Calculations on the calcium neodymium ruthenium oxide Ca2NdRuO6 (#7) with r2SCAN+rVV10, Reuss's bound at 300 K yield a r2SCAN Reuss-averaged bulk modulus at 300 K of 142.1 GPa.